Task: estimate the r2SCAN with independent particles and HSE06's gap result for CsHgScSe$_3$ (space group P3m1) (gap: HSE06, wavelength: 2000, thickness: 500).
Answer: difference in optical absorption threshold between polarizations 0.31 eV, linear absorption coefficient at a wavelength of 2000 nm 0.00 per μm, maximum theoretical power conversion efficiency (PCE) of a solar absorber layer 500 nm thick 23.0 % and ε$_∞$ (IPA) 6.66

Task: estimate the r2SCAN+U with independent particles and r2SCAN+U's gap result for tetratitanium heptoxide (space group P1) (gap: own, wavelength: 589, thickness: 30).
Answer: difference in optical absorption threshold between polarizations 0.02 eV, linear absorption coefficient at a wavelength of 589 nm 6.19 per μm, maximum theoretical power conversion efficiency (PCE) of a solar absorber layer 30 nm thick 9.2 % and ε$_∞$ (IPA) 9.17

Task: estimate the r2SCAN with independent particles and HSE06's gap result for ordered Ga$_{0.5}$Al$_{1.5}$Te$_3$ (space group Pm) (gap: HSE06, wavelength: 589, thickness: 500).
Answer: difference in optical absorption threshold between polarizations 1.01 eV, linear absorption coefficient at a wavelength of 589 nm 0.84 per μm, maximum theoretical power conversion efficiency (PCE) of a solar absorber layer 500 nm thick 18.9 % and ε$_∞$ (IPA) 7.42

Q: What does r2SCAN with independent particles and r2SCANh's gap give for La$_2$Ti$_3$O$_9$ (space group P2$_1$/m) (gap: own, wavelength: 589, thickness: 500)?
A: The difference in optical absorption threshold between polarizations is 0.02 eV, the linear absorption coefficient at a wavelength of 589 nm is 0.00 per μm, the maximum theoretical power conversion efficiency (PCE) of a solar absorber layer 500 nm thick is 0.3 %, the ε$_∞$ (IPA) is 5.24 and the reciprocal dispersive power is 18.3.

Task: estimate the r2SCAN+U with independent particles and r2SCAN+U's gap result for AlCr$_{12}$Rh$_7$O$_{48}$ (space group R3).
Answer: difference in optical absorption threshold between polarizations 0.00 eV, ε$_∞$ (IPA) 8.65, linear absorption coefficient at a wavelength of 589 nm 29.68 per μm and maximum theoretical power conversion efficiency (PCE) of a solar absorber layer 30 nm thick 21.0 %

Task: estimate the r2SCAN+rVV10 with independent particles and HSE06's gap result for K3BaPr4CuSeS8 (space group Pmm2).
Answer: difference in optical absorption threshold between polarizations 1.49 eV, ε$_∞$ (IPA) 4.90, maximum theoretical power conversion efficiency (PCE) of a solar absorber layer 500 nm thick 9.4 % and linear absorption coefficient at a wavelength of 589 nm 2.33 per μm

Task: estimate the r2SCAN with independent particles and HSE06's gap result for Si$_2$As$_{11}$ (space group P2/m) (gap: HSE06, wavelength: 589, thickness: 500).
Answer: difference in optical absorption threshold between polarizations 0.75 eV, linear absorption coefficient at a wavelength of 589 nm 10.06 per μm, maximum theoretical power conversion efficiency (PCE) of a solar absorber layer 500 nm thick 21.2 % and ε$_∞$ (IPA) 13.37

Q: What does r2SCAN+rVV10 with independent particles and HSE06's gap give for Cd$_{11}$Ge$_2$Te$_{11}$ (space group Pmm2)?
A: The difference in optical absorption threshold between polarizations is 0.27 eV, the ε$_∞$ (IPA) is 8.35, the maximum theoretical power conversion efficiency (PCE) of a solar absorber layer 500 nm thick is 27.2 % and the linear absorption coefficient at a wavelength of 589 nm is 7.58 per μm.

Q: What does r2SCAN with independent particles and G0W0's gap give for hafnium monosilicide (space group F$\bar{4}$3m)?
A: The difference in optical absorption threshold between polarizations is 0.00 eV, the ε$_∞$ (IPA) is 19.61, the maximum theoretical power conversion efficiency (PCE) of a solar absorber layer 500 nm thick is 15.3 % and the linear absorption coefficient at a wavelength of 589 nm is 20.28 per μm.

Q: What does r2SCAN+U with independent particles and r2SCAN+U's gap give for Fe$_4$O$_5$ (space group P2$_1$) (gap: own, wavelength: 589, thickness: 30)?
A: The difference in optical absorption threshold between polarizations is 0.32 eV, the linear absorption coefficient at a wavelength of 589 nm is 4.97 per μm, the maximum theoretical power conversion efficiency (PCE) of a solar absorber layer 30 nm thick is 7.7 % and the ε$_∞$ (IPA) is 6.56.

Q: What does r2SCAN+U with independent particles and r2SCAN+U's gap give for BaCuO2 (space group P3121)?
A: The difference in optical absorption threshold between polarizations is 0.41 eV, the ε$_∞$ (IPA) is 6.18, the linear absorption coefficient at a wavelength of 589 nm is 11.88 per μm and the maximum theoretical power conversion efficiency (PCE) of a solar absorber layer 50 nm thick is 11.0 %.

Q: What does r2SCAN+rVV10 with independent particles and HSE06's gap give for Cs$_3$Nb$_3$MoTe$_8$ (space group P6$_3$/mmc)?
A: The difference in optical absorption threshold between polarizations is 0.40 eV, the ε$_∞$ (IPA) is 11.04, the maximum theoretical power conversion efficiency (PCE) of a solar absorber layer 500 nm thick is 20.3 % and the linear absorption coefficient at a wavelength of 589 nm is 21.79 per μm.

Q: What does r2SCAN+rVV10 with independent particles and HSE06's gap give for ordered In$_{0.5}$Al$_{0.5}$TeI$_{0.5}$Cl$_{0.5}$ (space group P3m1)?
A: The difference in optical absorption threshold between polarizations is 0.82 eV, the ε$_∞$ (IPA) is 5.51, the maximum theoretical power conversion efficiency (PCE) of a solar absorber layer 500 nm thick is 12.1 % and the linear absorption coefficient at a wavelength of 589 nm is 0.00 per μm.

Q: What does r2SCAN+rVV10 with independent particles and HSE06's gap give for K$_8$Pr$_6$Se$_3$S$_{12}$ (space group P2)?
A: The difference in optical absorption threshold between polarizations is 0.76 eV, the ε$_∞$ (IPA) is 4.95, the maximum theoretical power conversion efficiency (PCE) of a solar absorber layer 500 nm thick is 19.0 % and the linear absorption coefficient at a wavelength of 589 nm is 2.39 per μm.

Q: What does r2SCAN with independent particles and HSE06's gap give for Hg$_5$S$_4$O$_{14}$ (space group C2) (gap: HSE06, wavelength: 589, thickness: 500)?
A: The difference in optical absorption threshold between polarizations is 0.50 eV, the linear absorption coefficient at a wavelength of 589 nm is 0.00 per μm, the maximum theoretical power conversion efficiency (PCE) of a solar absorber layer 500 nm thick is 1.3 % and the ε$_∞$ (IPA) is 3.82.

Q: What does r2SCAN with independent particles and HSE06's gap give for GaAsHBr (space group P3m1)?
A: The difference in optical absorption threshold between polarizations is 2.05 eV, the ε$_∞$ (IPA) is 5.59, the maximum theoretical power conversion efficiency (PCE) of a solar absorber layer 500 nm thick is 21.1 % and the linear absorption coefficient at a wavelength of 589 nm is 2.33 per μm.

Q: What does r2SCAN with independent particles and HSE06's gap give for Y$_2$Zr$_3$N$_6$ (space group C2/m)?
A: The difference in optical absorption threshold between polarizations is 0.29 eV, the ε$_∞$ (IPA) is 8.10, the maximum theoretical power conversion efficiency (PCE) of a solar absorber layer 30 nm thick is 7.0 % and the linear absorption coefficient at a wavelength of 589 nm is 0.61 per μm.

Q: What does r2SCAN with independent particles and HSE06's gap give for Rb3NaCuSiAs3 (space group P-6)?
A: The difference in optical absorption threshold between polarizations is 0.84 eV, the ε$_∞$ (IPA) is 7.53, the maximum theoretical power conversion efficiency (PCE) of a solar absorber layer 500 nm thick is 23.5 % and the linear absorption coefficient at a wavelength of 589 nm is 17.28 per μm.

Q: What does r2SCAN+rVV10 with independent particles and HSE06's gap give for patronite VS4 (space group C2/c)?
A: The difference in optical absorption threshold between polarizations is 0.37 eV, the ε$_∞$ (IPA) is 6.45 and the linear absorption coefficient at a wavelength of 589 nm is 0.00 per μm.

Task: estimate the r2SCAN with independent particles and HSE06's gap result for MoB$_2$O$_6$ (space group C2) (gap: HSE06, wavelength: 589, thickness: 500).
Answer: difference in optical absorption threshold between polarizations 0.03 eV, linear absorption coefficient at a wavelength of 589 nm 0.00 per μm, maximum theoretical power conversion efficiency (PCE) of a solar absorber layer 500 nm thick 0.0 %, ε$_∞$ (IPA) 2.82 and reciprocal dispersive power 35.1

Task: estimate the r2SCAN+rVV10 with independent particles and HSE06's gap result for Lu$_2$ZnS$_4$ (space group P$\bar{3}$m1) (gap: HSE06, wavelength: 589, thickness: 500).
Answer: difference in optical absorption threshold between polarizations 0.04 eV, linear absorption coefficient at a wavelength of 589 nm 0.34 per μm, maximum theoretical power conversion efficiency (PCE) of a solar absorber layer 500 nm thick 7.9 % and ε$_∞$ (IPA) 5.80

Task: estimate the r2SCAN+rVV10 with independent particles and HSE06's gap result for ordered NaCuSe$_{0.5}$S$_{0.5}$ (space group Pmmn).
Answer: difference in optical absorption threshold between polarizations 2.60 eV, ε$_∞$ (IPA) 6.19, maximum theoretical power conversion efficiency (PCE) of a solar absorber layer 500 nm thick 32.5 % and linear absorption coefficient at a wavelength of 589 nm 5.86 per μm

Q: What does r2SCAN with independent particles and HSE06's gap give for ordered Hf$_{0.3}$Ti$_{0.7}$O$_2$ (space group P2/c) (gap: HSE06, wavelength: 589, thickness: 500)?
A: The difference in optical absorption threshold between polarizations is 0.10 eV, the linear absorption coefficient at a wavelength of 589 nm is 0.00 per μm, the maximum theoretical power conversion efficiency (PCE) of a solar absorber layer 500 nm thick is 0.0 %, the ε$_∞$ (IPA) is 5.22 and the reciprocal dispersive power is 24.3.

Q: What does r2SCAN+U with independent particles and r2SCAN+U's gap give for trititanium pentoxide (space group Cc)?
A: The difference in optical absorption threshold between polarizations is 0.09 eV, the ε$_∞$ (IPA) is 7.34, the linear absorption coefficient at a wavelength of 589 nm is 8.51 per μm and the maximum theoretical power conversion efficiency (PCE) of a solar absorber layer 30 nm thick is 12.7 %.

Q: What does r2SCAN with independent particles and HSE06's gap give for lutetium oxide (space group R$\bar{3}$c) (gap: HSE06, wavelength: 1030, thickness: 500)?
A: The difference in optical absorption threshold between polarizations is 0.00 eV, the linear absorption coefficient at a wavelength of 1030 nm is 0.00 per μm, the maximum theoretical power conversion efficiency (PCE) of a solar absorber layer 500 nm thick is 0.0 %, the ε$_∞$ (IPA) is 3.79 and the reciprocal dispersive power is 49.3.
Experiment gives Lu2O3 (Ia-3) an electronic permittivity of 4.

Task: estimate the r2SCAN with independent particles and HSE06's gap result for YTa$_2$O$_5$N (space group Pc) (gap: HSE06, wavelength: 589, thickness: 500).
Answer: difference in optical absorption threshold between polarizations 0.11 eV, linear absorption coefficient at a wavelength of 589 nm 0.00 per μm, maximum theoretical power conversion efficiency (PCE) of a solar absorber layer 500 nm thick 0.0 %, ε$_∞$ (IPA) 5.06 and reciprocal dispersive power 25.3

Task: estimate the r2SCAN+rVV10 with independent particles and HSE06's gap result for La2SnS5 (space group Pbam).
Answer: difference in optical absorption threshold between polarizations 0.44 eV, ε$_∞$ (IPA) 9.21, maximum theoretical power conversion efficiency (PCE) of a solar absorber layer 500 nm thick 15.5 % and linear absorption coefficient at a wavelength of 589 nm 8.08 per μm

Task: estimate the r2SCAN+U with independent particles and HSE06's gap result for iron(II) oxide (space group Ama2) (gap: HSE06, wavelength: 633, thickness: 200).
Answer: difference in optical absorption threshold between polarizations 0.13 eV, linear absorption coefficient at a wavelength of 633 nm 0.08 per μm, maximum theoretical power conversion efficiency (PCE) of a solar absorber layer 200 nm thick 2.7 % and ε$_∞$ (IPA) 4.32
As measured, FeO (Fm-3m) has an electronic permittivity of 11.13 (298 K, IR reflectivity).

Task: estimate the r2SCAN with independent particles and HSEsol's gap result for ordered Hg$_{0.5}$Zn$_{0.5}$As$_2$ (space group Pc) (gap: own, wavelength: 1064, thickness: 500).
Answer: difference in optical absorption threshold between polarizations 0.35 eV, linear absorption coefficient at a wavelength of 1064 nm 0.00 per μm, maximum theoretical power conversion efficiency (PCE) of a solar absorber layer 500 nm thick 29.4 % and ε$_∞$ (IPA) 11.70

Task: estimate the r2SCAN with independent particles and G0W0's gap result for aluminum antimonate (space group P$\bar{4}$2$_1$m) (gap: G0W0, wavelength: 589, thickness: 500).
Answer: difference in optical absorption threshold between polarizations 0.12 eV, linear absorption coefficient at a wavelength of 589 nm 0.00 per μm, maximum theoretical power conversion efficiency (PCE) of a solar absorber layer 500 nm thick 1.3 % and ε$_∞$ (IPA) 3.36

Task: estimate the r2SCAN with independent particles and HSE06's gap result for In2GaSiS3 (space group P-3m1).
Answer: difference in optical absorption threshold between polarizations 1.37 eV, ε$_∞$ (IPA) 7.20, maximum theoretical power conversion efficiency (PCE) of a solar absorber layer 500 nm thick 25.3 % and linear absorption coefficient at a wavelength of 589 nm 2.02 per μm

Task: estimate the r2SCAN with independent particles and HSE06's gap result for tungsten diselenide (space group P6$_3$/mmc).
Answer: difference in optical absorption threshold between polarizations 0.29 eV, ε$_∞$ (IPA) 12.56, maximum theoretical power conversion efficiency (PCE) of a solar absorber layer 500 nm thick 9.6 % and linear absorption coefficient at a wavelength of 589 nm 0.00 per μm